Calculated properties

Compound & Case & Method & Remark & Result \\
\hline
bare (0001) β-Si3N4 & Si atom (in C2H7Si; bonded to H and 2 C, and to N of the surface) of reacted SiHMe3 (split into C2H7Si (on N and Si) and CH3 (on Si)), 0.67 nm⁻² coverage & PBEsol ΔSCF on r2SCAN+rVV10 geometries & not checked against measurements; the surface is metastable, as it has a lower form; other products may be lower & core-level Si 2p3/2 binding-energy shift (relative to Si bonded to H and 3 C in gaseous SiHMe3) 1.20 eV \\
hydroxylated monoclinic HfO2(-111) surface (2.3 terminal OH/nm², 2.3 bridging OH/nm²) & Si atom (in CH3Cl2Si; bonded to C and 2 Cl, and to O of the surface) of reacted SiMeCl3 (split into CH3Cl2Si (on Hf and O) and Cl (on Hf)), 0.76 nm⁻² coverage & r2SCAN ΔSCF on r2SCAN+rVV10 geometries & not checked against measurements; other products may be lower & core-level Si 2p3/2 binding-energy shift (relative to Si bonded to C and 3 Cl in gaseous SiMeCl3) -1.63 eV; initial-state part of the Si 2p3/2 shift (relative to Si bonded to C and 3 Cl in gaseous SiMeCl3) -0.63 eV; final-state (screening) part of the Si 2p3/2 shift (relative to Si bonded to C and 3 Cl in gaseous SiMeCl3) -1.00 eV \\